Relaxed structures from a DFT study of these cases:
- N on O's site with added H near the interface of amorphous Al2O3 on amorphous InGa3Zn2O8
- N on O's site near the interface of amorphous Al2O3 on amorphous InGa3Zn2O8

They can include metastable forms and reference structures, such as a clean host or a free molecule. Learned potentials proposed many of the starting structures, and made any amorphous part.

A periodic cell (Al52Ga30HIn10NO157Zn20), relaxed in r2SCAN:
271
Lattice="11 0 0 0 11 0 0 0 25.3497" pbc="T T T"
Ga 8.368 3.908 0.225
O 7.863 9.386 0.217
O 0.278 9.914 0.277
In 2.517 3.903 0.425
Zn 7.556 0.34 0.707
Zn 3.604 0.677 0.664
O 5.618 7.203 0.741
Ga 9.58 9.098 0.921
Ga 5.542 5.243 0.958
Ga 3.425 7.344 1.001
O 3.682 5.473 1.149
O 5.777 3.196 1.201
O 8.942 5.468 1.158
In 10.976 6.196 1.245
O 1.506 7.735 1.194
O 8.978 2.825 1.61
O 2.981 2.287 1.666
Zn 10.923 2.871 1.687
O 3.278 10.111 1.722
O 0.354 0.989 1.761
Zn 1.426 9.715 1.902
O 8.969 10.56 2.133
O 6.258 0.354 2.171
O 0.776 4.466 2.32
O 9.85 7.801 2.317
Ga 6.019 2.098 2.615
O 5.988 5.506 2.803
Zn 8.288 6.401 2.767
O 3.91 7.818 2.776
O 7.245 7.992 3.123
Ga 10.273 0.385 3.154
Zn 8.682 3.67 3.277
Ga 5.602 7.287 3.327
Ga 2.797 2.003 3.446
Ga 3.823 9.861 3.447
In 7.264 10.012 3.464
O 0.354 9.832 3.596
O 4.622 2.533 3.859
O 7.261 2.454 3.934
Zn 4.743 4.571 3.894
O 0.917 6.714 3.871
Ga 10.682 8.075 3.958
O 2.83 0.338 4.13
Ga 1.241 4.805 4.076
O 9.984 1.856 4.284
O 8.697 5.234 4.31
Zn 2.766 7.133 4.31
O 5.392 9.76 4.388
O 1.734 2.941 4.572
O 3.079 5.209 4.673
O 8.627 10.677 4.931
O 2.917 8.909 5.029
Zn 1.569 10.341 5.135
Ga 8.278 1.518 5.208
O 5.125 7.215 5.156
Ga 5.445 2.443 5.565
O 5.862 4.253 5.617
O 9.998 7.991 5.631
O 0.489 4.684 5.819
Zn 10.665 2.899 5.873
Ga 4.585 8.844 5.968
O 6.613 1.138 6.099
In 7.769 4.978 6.207
Zn 4.754 5.851 6.399
O 8.72 2.852 6.508
In 2.405 3.844 6.528
Zn 10.706 6.314 6.573
O 4.011 2.426 6.741
In 9.089 9.567 6.696
O 0.485 10.277 6.677
O 4.496 10.439 6.981
O 7.048 9.158 7.195
Ga 6.271 10.807 7.374
O 0.916 2.447 7.452
O 9.154 5.725 7.484
O 1.302 7.028 7.454
O 6.27 6.002 7.64
O 3.6 5.079 7.744
Zn 1.449 0.562 7.759
O 4.168 8.037 7.778
Ga 0.797 8.714 7.752
O 8.817 0.234 8.092
Ga 4.402 1.911 8.459
In 8.005 2.205 8.496
O 10.065 8.797 8.478
O 6.088 1.161 8.691
Zn 2.836 6.69 8.707
Ga 3.814 9.778 8.661
In 6.14 7.818 8.758
O 1.971 9.545 8.843
O 3.107 0.726 8.886
Ga 5.396 4.827 8.929
O 7.075 3.988 9.075
Ga 0.323 2.733 9.223
Zn 8.723 5.109 9.235
O 9.605 3.221 9.552
O 5.448 9.694 9.611
O 0.204 0.865 9.702
O 4.455 3.293 9.665
O 1.558 3.954 9.849
Ga 9.549 10.925 9.805
O 4.798 6.306 9.945
Ga 9.43 7.892 9.942
O 7.705 7.316 10.006
Zn 1.848 0.023 10.335
Zn 6.3 0.2 10.541
O 9.933 6.197 10.454
O 8.174 0.999 10.561
O 1.997 6.92 10.597
Ga 3.04 3.356 10.831
O 9.753 9.461 11
In 0.665 5.39 11.212
O 2.949 9.769 11.245
O 2.425 1.735 11.485
In 9.087 2.579 11.725
Zn 7.89 6.198 11.741
Ga 4.454 6.36 11.753
Ga 2.159 8.267 11.871
O 5.316 0.967 12.028
O 3.534 4.682 12.041
O 10.896 3.57 12.079
O 7.969 4.33 12.246
Zn 3.652 0.14 12.405
O 6.104 6.771 12.444
O 10.305 1.025 12.786
Ga 1.07 1.505 12.779
O 3.519 7.502 12.925
Ga 9.836 9.09 12.86
O 8.566 7.733 12.971
O 0.625 8.335 13.003
O 0.617 5.653 13.317
Ga 6.138 1.831 13.385
O 1.999 0.016 13.461
Ga 6.804 8.104 13.541
O 8.007 1.951 13.595
Zn 4.24 4.179 13.719
O 6.692 9.905 13.707
Al 0.114 4.057 13.856
O 1.352 2.783 14.003
Al 7.736 4.024 13.991
N 5.892 3.419 14.312
Al 0.69 7.074 14.294
O 9.742 10.018 14.45
Ga 9.471 0.937 14.56
O 9.489 3.947 14.605
Al 3.779 7.522 14.761
O 7.508 5.62 14.88
O 4.225 5.75 15.014
H 4.451 0.621 15.055
O 5.358 0.972 15.052
O 5.805 7.631 15.118
O 3.462 9.322 15.091
Al 2.062 10.462 15.109
O 2.122 6.866 15.242
Al 6.622 10.65 15.255
O 10.359 7.295 15.397
O 3.268 3.499 15.529
Al 5.881 5.858 15.715
Al 1.584 2.557 15.773
O 0.808 4.318 15.822
Al 2.547 5.177 15.824
Al 8.772 6.542 15.813
O 8.076 0.405 15.891
O 2.43 0.977 15.944
O 10.584 1.891 15.894
Al 4.937 2.974 16.039
Al 10.02 9.024 15.982
O 0.756 9.679 16.026
O 8.316 8.307 16.086
Al 9.895 3.584 16.38
O 5.825 9.789 16.541
O 5.785 4.357 16.777
Al 6.69 8.252 16.808
Al 4.156 9.341 16.754
O 8.133 2.919 16.954
O 9.098 5.204 16.97
O 4.161 7.643 17.062
O 6.885 6.481 17.215
Al 7.416 4.486 17.428
Al 8.066 1.244 17.455
O 4.523 2.014 17.495
O 2.642 5.334 17.576
O 3.008 10.253 17.603
O 1.687 2.584 17.714
Al 2.89 1.103 17.809
Al 1.263 9.669 17.755
O 10.296 9.152 18.072
O 10.465 3.494 18.186
Al 2.961 6.981 18.154
O 1.527 8.007 18.229
O 6.667 0.642 18.332
Al 1.309 4.353 18.343
O 9.476 0.849 18.451
Al 0.062 1.813 18.479
O 7.011 8.609 18.524
O 1.01 0.233 18.56
O 0.259 5.768 18.602
Al 9.605 5.103 18.96
Al 7.404 6.904 18.992
Al 10.893 7.481 18.954
Al 5.292 1.639 19.109
O 7.666 4.847 19.137
O 9.148 6.922 19.114
Al 9.568 10.286 19.324
Al 6.501 10.122 19.419
O 3.578 1.028 19.549
O 4.837 9.403 19.634
O 3.563 6.822 19.782
O 6.093 2.966 20.094
O 2.006 4.265 20.063
O 6.073 6.493 20.098
O 0.599 1.929 20.208
O 8.091 10.174 20.255
Al 1.093 0.183 20.451
Al 6.261 4.749 20.523
O 5.806 0.522 20.606
Al 5.007 7.885 20.63
O 2.262 9.824 20.584
Al 3.937 10.592 20.623
O 9.924 4.729 20.679
O 0.334 7.546 20.674
O 10.568 10.326 20.747
Al 3.051 5.519 20.83
Al 1.407 3.053 21.236
O 4.485 4.63 21.39
Al 6.668 1.872 21.457
Al 0.164 5.871 21.538
Al 1.863 8.202 21.529
O 6.363 8.647 21.59
O 1.913 6.268 21.941
O 3.701 8.208 21.89
Al 7.728 9.614 21.898
O 8.351 2.373 21.966
O 7.298 4.912 22.033
Al 8.986 4.244 22.141
O 2.795 2.46 22.228
O 1.097 0.449 22.255
O 0.522 3.988 22.405
O 4.026 10.971 22.46
Al 10.736 10.207 22.576
Al 4.226 3.415 22.655
O 9.212 9.081 22.715
O 5.725 2.494 22.834
O 9.885 6.067 22.758
O 7.206 0.12 22.863
Al 2.578 0.838 23.029
O 0.937 8.871 23.033
Al 8.532 1.381 23.456
Al 6.668 5.78 23.452
O 5.095 6.405 23.453
Al 9.333 7.497 23.547
Al 4.293 7.918 23.493
Al 5.474 10.818 23.516
O 10.038 0.5 23.869
O 9.334 3.798 23.942
O 7.665 7.131 24.043
Al 0.1 3.981 24.076
O 5.459 9.158 24.145
O 4.104 3.5 24.417
O 2.961 8.027 24.642
O 2.159 0.564 24.685
Al 5.764 2.617 24.762
O 6.698 4.591 24.831
Al 1.134 8.41 24.78
O 5.18 0.883 24.891
O 7.592 1.941 24.866
O 0.974 5.183 25.005
O 10.35 7.72 24.985
O 0.566 2.61 25.09
Al 6.651 8.208 25.069
Al 0.45 0.765 25.227

A periodic cell (Al52Ga30HIn10NO157Zn20), relaxed in r2SCAN:
271
Lattice="11 0 0 0 11 0 0 0 25.3497" pbc="T T T"
Ga 8.363 3.897 0.226
O 7.858 9.369 0.231
O 0.278 9.905 0.286
In 2.522 3.903 0.417
Zn 7.543 0.322 0.703
Zn 3.601 0.675 0.676
O 5.63 7.198 0.774
Ga 9.58 9.09 0.922
Ga 5.545 5.239 0.961
Ga 3.426 7.341 1.013
O 5.786 3.192 1.208
O 3.685 5.47 1.159
O 8.937 5.46 1.16
In 10.968 6.189 1.231
O 1.505 7.724 1.2
O 8.975 2.819 1.616
O 2.981 2.293 1.669
Zn 10.925 2.874 1.686
O 3.283 10.102 1.728
O 0.35 0.989 1.768
Zn 1.431 9.708 1.904
O 8.973 10.554 2.133
O 6.263 0.358 2.181
O 0.76 4.478 2.33
O 9.857 7.794 2.323
Ga 6.028 2.101 2.623
O 5.998 5.501 2.812
Zn 8.291 6.4 2.761
O 3.915 7.818 2.794
Ga 10.268 0.385 3.16
O 7.259 7.986 3.156
Zn 8.688 3.666 3.28
Ga 5.61 7.282 3.331
Ga 2.807 2.019 3.45
Ga 3.839 9.863 3.451
In 7.274 10.012 3.456
O 0.362 9.835 3.601
O 4.632 2.547 3.866
Zn 4.753 4.581 3.91
O 0.946 6.734 3.904
O 7.258 2.459 3.961
Ga 10.696 8.076 3.956
O 2.854 0.352 4.125
Ga 1.248 4.826 4.076
O 9.982 1.866 4.29
O 8.724 5.237 4.306
Zn 2.792 7.149 4.356
O 5.409 9.776 4.391
O 1.735 2.956 4.571
O 3.091 5.215 4.687
O 8.641 10.691 4.914
O 2.95 8.931 5.059
Zn 1.591 10.359 5.12
Ga 8.288 1.528 5.235
O 5.142 7.226 5.176
Ga 5.48 2.454 5.562
O 5.889 4.271 5.632
O 10.007 7.995 5.633
Zn 10.702 2.902 5.845
O 0.5 4.702 5.824
Ga 4.637 8.878 5.979
O 6.638 1.153 6.14
In 7.806 4.995 6.194
Zn 4.792 5.863 6.43
O 8.734 2.885 6.526
In 2.43 3.879 6.524
Zn 10.725 6.328 6.578
O 4.035 2.457 6.733
In 9.076 9.564 6.662
O 0.515 10.317 6.662
O 4.545 10.465 7.005
O 7.045 9.149 7.173
O 0.947 2.455 7.418
Ga 6.325 10.823 7.446
O 9.169 5.747 7.505
O 1.296 7.07 7.471
O 6.303 5.979 7.687
Ga 0.838 8.771 7.732
Zn 1.504 0.579 7.753
O 3.602 5.12 7.757
O 4.197 8.058 7.81
O 8.763 0.25 8.036
Ga 4.427 1.939 8.445
In 8.008 2.248 8.51
O 10.103 8.92 8.479
O 6.114 1.217 8.727
Zn 2.837 6.723 8.723
Ga 3.85 9.81 8.676
In 6.152 7.837 8.768
O 2.006 9.582 8.847
O 3.137 0.76 8.891
Ga 5.421 4.848 8.983
Ga 0.344 2.735 9.173
O 7.102 4.018 9.278
Zn 8.771 5.123 9.259
O 9.634 3.218 9.551
O 5.506 9.76 9.599
O 0.225 0.869 9.661
O 4.456 3.317 9.658
Ga 9.592 10.879 9.696
O 1.542 3.975 9.816
Ga 9.533 7.937 9.919
O 4.833 6.316 10
O 7.777 7.452 9.955
Zn 1.899 0.054 10.359
O 8.234 0.961 10.534
O 9.954 6.24 10.48
Zn 6.299 0.269 10.611
O 1.967 6.983 10.578
Ga 3.014 3.353 10.792
O 9.864 9.491 10.983
In 0.713 5.416 11.232
O 2.998 9.789 11.277
O 2.411 1.74 11.47
In 9.247 2.435 11.68
H 7.208 4.248 11.711
Zn 7.941 6.506 11.704
Ga 4.473 6.321 11.817
Ga 2.182 8.287 11.897
O 8.1 4.457 12.043
O 3.406 4.694 12.007
O 5.328 1.077 12.087
O 10.901 3.608 12.095
O 6.138 6.836 12.436
Zn 3.761 0.083 12.514
O 10.361 0.999 12.835
Ga 1.142 1.467 12.82
Ga 9.895 9.165 12.85
O 3.514 7.481 12.94
O 8.53 7.91 12.951
O 0.64 8.352 13.038
O 0.646 5.683 13.338
Ga 6.107 2.053 13.438
O 2.052 0.002 13.49
O 8.028 2.123 13.517
Ga 6.767 8.217 13.589
N 5.95 3.905 13.733
Zn 3.961 3.994 13.707
O 6.524 10.003 13.743
Al 0.19 4.071 13.873
Al 7.897 4.052 13.877
O 1.427 2.786 13.998
Al 0.669 7.094 14.354
O 9.726 10.049 14.449
Ga 9.473 0.947 14.606
O 9.565 3.923 14.561
O 7.656 5.624 14.754
Al 3.761 7.476 14.794
O 4.093 5.668 14.903
O 5.763 7.462 15.037
O 5.534 1.372 15.12
Al 5.871 5.438 15.055
O 3.412 9.271 15.093
Al 2.057 10.446 15.143
O 2.089 6.87 15.321
Al 6.49 10.838 15.271
O 10.298 7.302 15.417
O 3.294 3.412 15.55
Al 1.556 2.517 15.806
O 0.848 4.297 15.804
Al 2.543 5.155 15.84
O 8.073 0.422 15.873
O 10.6 1.898 15.884
Al 8.688 6.565 15.913
O 2.343 0.939 16.027
O 8.223 8.332 16.045
Al 9.944 9.024 15.965
O 0.711 9.66 16.026
Al 4.844 2.733 16.164
Al 9.874 3.567 16.381
O 5.842 4.196 16.469
O 5.774 9.772 16.459
Al 6.535 8.123 16.713
Al 4.119 9.353 16.731
O 8.143 2.912 16.928
O 9.134 5.163 16.946
O 4.199 7.649 17.058
O 7.014 6.394 17.167
Al 7.372 4.513 17.334
Al 8.038 1.246 17.453
O 2.657 5.304 17.59
O 2.971 10.2 17.64
O 4.41 1.967 17.658
O 1.655 2.575 17.752
Al 1.215 9.625 17.755
Al 2.79 1.034 17.898
Al 2.98 6.971 18.14
O 10.283 9.129 18.093
O 10.44 3.465 18.192
O 1.514 7.963 18.224
O 6.622 0.625 18.31
Al 1.317 4.33 18.372
O 6.909 8.549 18.44
O 9.447 0.826 18.457
Al 0.028 1.801 18.514
O 0.997 0.216 18.569
O 0.252 5.723 18.631
Al 9.574 5.051 18.939
Al 7.39 6.88 18.926
Al 10.878 7.439 18.952
O 7.631 4.766 19.087
O 9.131 6.881 19.086
Al 5.235 1.575 19.204
Al 6.473 10.072 19.344
Al 9.546 10.259 19.33
O 3.498 0.949 19.658
O 4.828 9.363 19.667
O 3.567 6.793 19.777
O 6.057 2.925 20.131
O 2.017 4.228 20.079
O 6.081 6.454 20.065
O 0.58 1.905 20.232
O 8.049 10.068 20.212
Al 1.088 0.158 20.465
Al 6.278 4.715 20.498
O 5.815 0.477 20.617
Al 5.014 7.832 20.632
O 2.211 9.755 20.598
O 9.887 4.706 20.675
O 0.294 7.525 20.678
Al 3.889 10.493 20.673
Al 3.049 5.497 20.83
O 10.533 10.341 20.761
Al 1.407 3.025 21.251
O 4.483 4.624 21.407
Al 6.662 1.833 21.477
Al 0.134 5.846 21.52
Al 1.833 8.158 21.534
O 6.347 8.557 21.646
O 1.89 6.245 21.924
O 3.69 8.179 21.89
Al 7.698 9.565 21.882
O 8.345 2.345 21.975
O 7.287 4.889 22.031
Al 8.972 4.214 22.142
O 1.102 0.416 22.267
O 2.789 2.447 22.258
O 0.502 3.965 22.399
O 4.014 10.93 22.488
Al 10.721 10.185 22.581
Al 4.229 3.401 22.662
O 9.194 9.061 22.712
O 5.718 2.461 22.85
O 9.882 6.045 22.766
O 7.199 0.091 22.856
Al 2.576 0.822 23.045
O 0.916 8.842 23.041
Al 6.662 5.767 23.446
Al 8.527 1.35 23.46
O 5.089 6.393 23.496
Al 9.329 7.479 23.545
Al 4.294 7.912 23.493
Al 5.471 10.802 23.533
O 10.035 0.479 23.877
O 9.326 3.783 23.947
Al 0.092 3.972 24.072
O 7.665 7.109 24.054
O 5.454 9.146 24.167
O 4.111 3.493 24.426
O 2.155 0.557 24.701
O 2.962 8.022 24.65
Al 5.765 2.604 24.769
O 6.697 4.577 24.831
Al 1.134 8.4 24.784
O 5.181 0.869 24.909
O 7.591 1.919 24.869
O 0.974 5.172 25
O 10.343 7.711 24.99
O 0.558 2.603 25.093
Al 6.65 8.188 25.073
Al 0.444 0.758 25.234

A periodic cell (Al52Ga30HIn10NO157Zn20, charge +5, net moment 1 μB), relaxed in r2SCAN:
271
Lattice="11 0 0 0 11 0 0 0 25.3497" pbc="T T T"
Ga 8.296 3.911 0.243
O 7.851 9.391 0.214
O 0.306 9.902 0.296
In 2.552 3.853 0.366
O 5.511 7.101 0.421
Zn 7.4 0.305 0.598
Zn 3.674 0.653 0.689
Ga 5.545 5.213 0.922
Ga 9.582 9.121 0.917
Ga 3.423 7.267 1.006
O 8.883 5.494 1.084
O 5.923 3.238 1.17
O 3.681 5.398 1.196
In 10.947 6.191 1.243
O 1.517 7.701 1.224
O 9.004 2.858 1.611
O 0.423 1.028 1.746
O 3.071 2.293 1.664
Zn 10.944 2.899 1.661
O 3.31 10.122 1.779
Zn 1.476 9.648 1.896
O 8.984 10.562 2.133
O 6.241 0.396 2.187
O 9.832 7.803 2.319
O 0.698 4.506 2.369
Ga 6.039 2.146 2.613
Zn 8.258 6.443 2.692
O 6.001 5.545 2.766
O 3.961 7.783 2.759
O 7.188 8.037 2.962
Ga 10.314 0.406 3.074
Zn 8.678 3.742 3.236
Ga 2.807 2.037 3.433
Ga 5.619 7.29 3.4
In 7.285 10.033 3.406
Ga 3.894 9.941 3.482
O 0.363 9.842 3.572
Zn 4.701 4.64 3.833
O 4.633 2.614 3.852
O 0.897 6.758 3.947
Ga 10.651 8.106 3.949
O 7.255 2.526 3.959
Ga 1.22 4.862 4.088
O 2.911 0.407 4.2
Zn 2.75 7.175 4.238
O 9.997 1.812 4.263
O 8.723 5.312 4.265
O 5.447 9.796 4.447
O 1.738 2.982 4.571
O 3.085 5.261 4.724
O 2.969 8.918 5.013
Zn 1.589 10.328 5.037
O 8.499 10.711 4.99
Ga 8.299 1.567 5.17
O 5.239 7.229 5.23
Ga 5.45 2.54 5.544
O 5.875 4.337 5.626
O 9.989 8.075 5.646
Zn 10.75 2.88 5.741
O 0.485 4.715 5.845
Ga 4.61 8.841 5.965
In 7.814 5.014 6.131
O 6.646 1.312 6.22
O 8.773 2.932 6.456
In 2.42 3.912 6.506
Zn 4.814 5.852 6.452
Zn 10.646 6.347 6.511
In 9.005 9.598 6.682
O 0.635 10.392 6.67
O 4.015 2.46 6.765
O 4.458 10.428 7.016
O 7.004 9.196 7.289
Ga 6.235 10.852 7.276
O 0.924 2.441 7.38
O 1.176 7.113 7.442
Zn 1.764 0.696 7.459
O 9.088 5.83 7.506
Ga 0.803 8.844 7.697
O 3.617 5.089 7.832
O 6.271 5.985 7.784
O 4.186 8.009 7.807
O 8.79 0.306 8.105
In 7.927 2.233 8.327
Zn 2.749 6.755 8.445
Ga 4.417 1.895 8.464
O 10.071 8.979 8.458
O 6.063 1.089 8.74
Ga 3.812 9.735 8.69
In 6.143 7.808 8.823
O 3.08 0.725 8.885
O 2.007 9.396 8.946
Ga 5.386 4.801 9.012
Ga 0.208 2.648 9.081
O 7.03 3.908 9.189
Zn 8.677 5.062 9.192
O 9.522 3.183 9.548
O 1.399 3.918 9.734
O 4.41 3.22 9.762
Ga 9.491 7.955 9.835
O 5.338 9.581 9.773
Ga 9.533 10.918 9.781
O 0.109 0.932 9.878
O 7.733 7.556 10.136
O 5 6.197 10.216
Zn 1.733 10.96 10.221
O 9.947 6.264 10.403
Zn 6.427 10.991 10.408
O 8.143 0.837 10.734
Ga 2.822 3.228 10.671
O 2.071 6.841 10.652
O 9.903 9.461 10.992
In 0.583 5.297 11.18
O 2.803 9.83 11.34
Ga 3.704 6.222 11.447
O 2.376 1.67 11.526
In 9.05 2.582 11.643
H 5.081 1.741 11.687
Zn 8.168 6.506 11.747
Ga 2.052 8.323 11.896
O 3.05 4.545 11.997
O 5.239 0.886 12.129
O 10.992 3.421 12.131
O 8.349 4.666 12.152
O 5.836 4.654 12.275
Zn 3.39 0.156 12.545
N 5.32 3.698 12.666
Ga 0.925 1.619 12.757
O 3.515 7.474 12.802
Ga 9.882 9.17 12.828
O 10.119 1.145 13.002
O 8.335 8.06 12.994
O 0.57 8.306 13.032
O 7.535 2.544 13.35
O 0.587 5.688 13.281
O 1.756 0.106 13.595
Ga 6.362 1.205 13.634
Zn 3.343 3.874 13.776
Al 8.121 4.191 13.822
Al 0.272 4.084 13.897
O 1.578 2.834 14.016
O 6.687 10.502 14.235
Ga 7.173 8.73 14.264
Al 0.623 7.07 14.356
O 9.743 9.936 14.495
O 9.664 3.94 14.559
Al 3.768 7.524 14.584
O 7.454 5.573 14.705
Ga 9.767 0.799 14.806
O 4.171 5.697 14.873
O 5.715 7.667 14.924
O 3.394 9.299 15.062
O 2.122 6.899 15.228
Al 2.036 10.525 15.223
O 5.528 1.548 15.28
O 10.226 7.321 15.405
Al 5.825 5.803 15.539
O 3.28 3.5 15.698
O 0.879 4.375 15.792
Al 8.611 6.58 15.85
O 10.759 1.953 15.92
Al 1.586 2.549 15.921
Al 2.568 5.275 15.931
O 8.356 0.478 15.996
O 8.059 8.363 15.963
Al 6.553 0.246 16.082
O 2.427 0.996 16.12
Al 10.022 9.02 16.085
O 0.731 9.679 16.084
Al 4.755 2.762 16.38
Al 9.963 3.679 16.364
O 5.816 4.19 16.471
O 8.212 3.02 16.617
Al 4.074 9.354 16.715
O 5.74 9.824 16.658
O 9.112 5.248 16.86
O 6.865 6.386 17.012
Al 6.357 8.16 16.959
O 4.378 7.681 17.182
Al 7.425 4.474 17.254
Al 8.351 1.513 17.452
O 2.811 5.399 17.66
O 2.946 10.158 17.669
O 6.688 1.074 17.751
O 1.621 2.682 17.844
O 4.299 1.968 17.901
Al 1.216 9.592 17.851
Al 2.719 0.973 18.091
O 10.275 9.102 18.06
O 10.182 3.377 18.17
O 1.545 7.884 18.206
Al 3.122 7.053 18.322
O 0.94 0.258 18.497
Al 1.576 4.39 18.507
O 9.475 0.87 18.577
Al 0.015 1.868 18.617
O 0.302 5.586 18.574
O 6.957 8.414 18.577
O 7.637 4.778 18.988
Al 9.615 4.968 18.952
Al 7.435 6.742 19.029
O 9.181 6.8 19.016
Al 10.934 7.309 18.965
Al 5.591 1.595 19.07
Al 9.595 10.27 19.359
O 4.712 9.137 19.74
Al 6.416 9.641 19.82
O 3.042 0.687 19.905
O 3.59 6.721 19.965
O 6.246 2.853 20.144
O 6.104 6.358 20.122
O 2.091 4.215 20.196
O 8.129 10.036 20.219
O 5.98 0.403 20.294
O 0.551 1.925 20.29
Al 1.218 0.171 20.425
O 1.973 9.487 20.446
Al 6.272 4.616 20.552
O 9.905 4.688 20.683
O 0.27 7.34 20.698
Al 3.635 10.135 20.743
O 10.584 10.389 20.767
Al 5.014 7.631 20.913
Al 3.097 5.435 21.02
Al 1.435 2.97 21.315
O 4.543 4.483 21.414
O 6.457 8.689 21.429
Al 6.803 1.635 21.506
Al 0.166 5.74 21.614
Al 1.739 8.076 21.578
O 3.599 8.426 21.936
Al 7.84 9.628 21.933
O 8.436 2.357 21.955
O 7.319 4.867 22.017
Al 8.976 4.195 22.119
O 1.927 6.233 22.057
O 1.225 0.326 22.239
O 2.788 2.434 22.336
O 0.533 3.975 22.415
O 4.075 10.942 22.416
Al 10.79 10.213 22.57
O 7.142 0.114 22.693
Al 4.292 3.264 22.65
O 5.76 2.327 22.809
O 5.165 6.661 22.809
O 9.27 9.069 22.765
O 9.882 5.939 22.859
Al 2.65 0.786 23.045
O 0.892 8.797 23.059
Al 6.627 5.839 23.332
Al 4.258 8.012 23.509
Al 5.506 10.86 23.471
Al 8.861 1.75 23.577
Al 9.36 7.454 23.558
O 10.165 0.572 23.883
O 9.371 3.591 23.949
O 7.642 7.164 23.951
Al 0.13 4 24.094
O 5.493 9.187 24.088
O 4.198 3.497 24.401
O 2.241 0.527 24.706
Al 5.83 2.599 24.728
O 6.664 4.634 24.71
O 2.953 7.967 24.659
Al 1.123 8.374 24.8
O 5.272 0.85 24.929
O 7.627 1.957 24.851
O 0.989 5.195 25.025
O 10.336 7.703 25.018
Al 6.663 8.222 25.02
O 0.674 2.628 25.085
Al 0.538 0.756 25.238
